formula & space group & case & functional & remark & result \\
\hline
monoclinic ordered RbIn0.5Al0.5S2 & #5 & - & r2SCAN+rVV10 & - & crystallographic density D_x 3.11 g cm⁻³; energy relative to the most stable decomposition products 71 meV/atom; cohesive energy E_c 3.83 eV/atom \\
rhombohedral WSi2N4 & #160 & - & r2SCAN & - & crystallographic density D_x 6.64 g cm⁻³; energy relative to the most stable decomposition products -72 meV/atom; cohesive energy E_c 6.31 eV/atom \\
tetragonal Zn2NiO4 & #91 & - & r2SCAN & - & incompressibility 190 GPa \\
tetragonal ZrGa2Al & #123 & - & r2SCAN & - & E_f -0.48 eV/atom \\
monoclinic Na7Y2(P3O10)(P2O7)2 & #13 & - & r2SCAN & - & E_f -2.67 eV/atom \\
orthorhombic Mn3B & #63 & (011) face & r2SCAN & - & E_vac − E_F 4.74 eV \\
CsTi3GaBi4 & P6/mmm & - & r2SCAN+rVV10 & - & crystallographic density D_x 7.35 g cm⁻³; energy relative to the most stable decomposition products 96 meV/atom; cohesive energy E_c 3.53 eV/atom; total density of states (TDOS) at E_F 0.26 per eV per atom \\
trigonal CaMg3Pt2Ga2 & #156 & - & PBEsol & - & magnetic moment 0.00 μB/atom \\
KCuZrS3 & Cmcm & - & the study of doping limits (r2SCAN, against HSE06's band edges) & - & Fermi-level limit for hole doping, measured upward from the top of the valence band -0.53 eV; n-type doping limit below the CBM -0.15 eV \\
cubic Ni2ZnAl & #225 & (110) face & the study of adsorption in HSE06+D4 (starting from r2SCAN's structures) & - & adsorption energy E_ads of COOH calculated using HSE06 with the D4 dispersion correction -1.70 eV; adsorption energy E_ads of HCOO calculated using HSE06 with the D4 dispersion correction -2.01 eV; E_ads(COOH) − E_ads(HCOO) (HSE06+D4) 0.31 eV \\
CsNi3Ge3 & P-3m1 & - & r2SCAN+rVV10 & - & volume per atom 24.1 A^3/atom \\
pyrochlore La2Ti2O7 & #227 & (111) face & r2SCAN & may be polar & γ_surf 1.14 J/m² \\
triclinic Li2Ba3Cu2MgGe2SiS12 & #1 & - & HSE06 & - & computed E_g^dir 3.39 eV \\
trigonal Sc12Hf11WN24 & #164 & (01-12) face & the study of adsorption in HSE06 (starting from r2SCAN's structures) & - & hydrogen adsorption energy calculated with the HSE06 hybrid functional -0.92 eV; nitrogen adsorption energy calculated with the HSE06 hybrid functional -0.85 eV; E_ads(H) − E_ads(N) (HSE06) -0.07 eV \\
Ti5Ir4 & P-3m1 & - & r2SCAN & - & incompressibility 195 GPa \\
K2La5In2Te6 & P-3m1 & (10-15) surface & PBEsol & - & γ_surf 0.45 J/m² \\
Ba16Sr7HgU8O48 & I4/mmm & - & HSE06 & - & computed energy band gap 3.60 eV \\
triclinic Nd24C2O35 & #2 & - & r2SCAN & - & incompressibility 128 GPa \\
BeGaAsTe & P2221 & (110) surface & r2SCAN+rVV10 & - & ionization energy 5.31 eV \\
trigonal Zn38PdO40 & #156 & - & HSE06 & - & volume per atom 11.9 A^3/atom \\
trigonal Zr6C5Sb2 & #164 & - & r2SCAN & - & E_f -0.90 eV/atom \\
CaAl2ThO6 & Pmma & - & HSE06 & - & computed energy band gap 6.01 eV \\
AlSbO4 & P-421m & - & r2SCAN+rVV10 & - & volume per atom 10.2 A^3/atom \\
orthorhombic Ba4ZnO & #63 & (310) face & r2SCAN & - & γ_surf 0.31 J/m² \\